Calculated properties

Crystal & Method & Remark & Result \\
\hline
a-Ga$_{0.66}$In$_{0.34}$O$_{1.5}$ & r2SCAN & a learned potential made the glass & static dielectric constant 13.3 \\
a-Ge$_{0.3}$As$_{0.27}$Te$_{0.43}$ & r2SCAN with HSE06's shift & a learned potential made the glass & refractive index at 1550 nm 4.255 \\
a-La$_{0.83}$Si$_{0.12}$Al$_{0.05}$O$_{1.56}$ & r2SCAN+rVV10 & a learned potential made the glass & density 5.846 g/cm³; Young's modulus 78.9 GPa; mean coordination of the cations 6.26; mean bond length 2.390 Å; formation energy -3.61 eV/atom \\
a-SiSrAlZrO$_x$N$_y$ (Si:Sr:Al:Zr = 28:26:23:23, O:N = 56:44) & r2SCAN+rVV10 & a learned potential made the glass & density 4.006 g/cm³; Young's modulus 104 GPa; mean coordination of the cations 5.03; mean bond length 2.149 Å; formation energy -2.41 eV/atom \\
amorphous Ta71Zr18Al6Si5 oxide & r2SCAN+rVV10 & a learned potential made the glass & density 6.772 g/cm³; Young's modulus 101 GPa; mean coordination of the cations 5.61; mean bond length 1.973 Å; formation energy -3.12 eV/atom \\
a-Si$_{0.5}$Ca$_{0.33}$P$_{0.17}$O$_{1.755}$ & r2SCAN+rVV10 & a learned potential made the glass & density 2.643 g/cm³; Young's modulus 57.6 GPa; mean coordination of the cations 4.77; mean bond length 1.956 Å; formation energy -3.03 eV/atom \\
a-Ta$_{0.6}$Al$_{0.34}$Zr$_{0.06}$O$_{2.13}$ & r2SCAN with HSE06's shift & a learned potential made the glass & theoretical Tauc gap 4.88 eV; refractive index at 633 nm 1.933 \\
amorphous Si92Al8 oxynitride with 46% N & r2SCAN with HSE06's shift & a learned potential made the glass & theoretical Tauc gap 5.34 eV; refractive index at 633 nm 1.758 \\
a-Al$_{0.89}$Zr$_{0.11}$O$_{1.555}$ & r2SCAN & a learned potential made the glass & static dielectric constant 9.84 \\
a-As$_{0.22}$Sb$_{0.18}$Se$_{0.41}$S$_{0.19}$ & r2SCAN+rVV10 & a learned potential made the glass & density 4.454 g/cm³; Young's modulus 17.8 GPa; mean coordination 2.44; mean bond length 2.481 Å; formation energy -0.114 eV/atom \\
a-SiLaZrO$_x$N$_y$ (Si:La:Zr = 52:25:23, O:N = 88:12) & r2SCAN & a learned potential made the glass & static dielectric constant 13.2 \\
a-BMgO$_x$N$_y$ (B:Mg = 53:47, O:N = 71:29) & r2SCAN & a learned potential made the glass & static dielectric constant 7.12 \\
amorphous W66B34 & r2SCAN & a learned potential made the glass & density 16.29 g/cm³; mean coordination 11.7; mean bond length 2.629 Å; formation energy 0.0582 eV/atom \\
melt-quenched amorphous HZO (Hf:Zr = 64:36) & r2SCAN with HSE06's shift & a learned potential made the glass & theoretical Tauc gap 5.23 eV; refractive index at 633 nm 2.126 \\
melt-quenched amorphous (HfO$_2$)$_{0.953}$(Ta$_2$O$_5$)$_{0.047}$ & r2SCAN+rVV10 & a learned potential made the glass & density 9.337 g/cm³; Young's modulus 149 GPa; mean coordination of the cations 6.46; mean bond length 2.098 Å; formation energy -3.66 eV/atom \\
a-La$_{0.54}$Zr$_{0.46}$O$_{1.73}$ & r2SCAN+rVV10 & a learned potential made the glass & density 5.904 g/cm³; Young's modulus 102 GPa; mean coordination of the cations 6.58; mean bond length 2.328 Å; formation energy -3.72 eV/atom \\
a-Si$_{0.64}$Al$_{0.25}$P$_{0.11}$O$_{1.93}$ & r2SCAN & a learned potential made the glass & static dielectric constant 4.21 \\
amorphous Hf53Ta36Ti11 oxide & r2SCAN & a learned potential made the glass & static dielectric constant 20.1 \\
a-Zn$_{0.58}$Ga$_{0.42}$O$_{1.21}$ & r2SCAN & a learned potential made the glass & static dielectric constant 12.5 \\
amorphous Ti75Nb15Al10 oxide & r2SCAN & a learned potential made the glass & static dielectric constant 27.2 \\
a-Ta$_{0.71}$Al$_{0.29}$O$_{2.21}$ & r2SCAN+rVV10 & a learned potential made the glass & density 6.603 g/cm³; Young's modulus 98.4 GPa; mean coordination of the cations 5.20; mean bond length 1.914 Å; formation energy -3.06 eV/atom \\
amorphous Hf67Zr25Al8 oxide & r2SCAN+rVV10 & a learned potential made the glass & density 8.146 g/cm³; Young's modulus 143 GPa; mean coordination of the cations 6.33; mean bond length 2.100 Å; formation energy -3.67 eV/atom \\
amorphous Al62Mg20Ti18 oxide & r2SCAN+rVV10 & a learned potential made the glass & density 3.270 g/cm³; Young's modulus 138 GPa; mean coordination of the cations 4.83; mean bond length 1.881 Å; formation energy -3.20 eV/atom \\
a-Al$_{0.8}$Si$_{0.14}$Zr$_{0.06}$O$_{1.6}$ & r2SCAN with HSE06's shift & a learned potential made the glass & theoretical Tauc gap 5.63 eV; refractive index at 633 nm 1.688 \\
a-Ta$_{0.38}$Hf$_{0.32}$Zr$_{0.3}$O$_{2.19}$ & r2SCAN & a learned potential made the glass & static dielectric constant 20.1 \\
a-SiAlO$_x$N$_y$ (Si:Al = 87:13, O:N = 39:61) & r2SCAN+rVV10 & a learned potential made the glass & density 2.901 g/cm³; Young's modulus 192 GPa; mean coordination of the cations 4.04; mean bond length 1.722 Å; formation energy -1.76 eV/atom \\
amorphous Si35Hf34La31 oxynitride with 29% N & r2SCAN+rVV10 & a learned potential made the glass & density 6.407 g/cm³; Young's modulus 106 GPa; mean coordination of the cations 5.56; mean bond length 2.172 Å; formation energy -2.90 eV/atom \\
a-Ge$_{0.4}$As$_{0.21}$Te$_{0.39}$ & r2SCAN with HSE06's shift & a learned potential made the glass; this method failed a lab check: Tauc gap, between like materials & theoretical Tauc gap 0.407 eV \\
amorphous Zn45In39Ga16 oxide & r2SCAN & a learned potential made the glass & static dielectric constant 16.0 \\
a-Ge$_{0.08}$P$_{0.07}$Se$_{0.54}$S$_{0.31}$ & r2SCAN with HSE06's shift & a learned potential made the glass; this method failed a lab check: Tauc gap, between like materials & theoretical Tauc gap 1.76 eV \\
a-Al$_{0.64}$Si$_{0.24}$Hf$_{0.12}$O$_{1.68}$ & r2SCAN & a learned potential made the glass & static dielectric constant 8.68 \\
amorphous Ti74Ta19Ba7 oxide & r2SCAN with HSE06's shift & a learned potential made the glass & theoretical Tauc gap 4.10 eV; refractive index at 633 nm 2.314 \\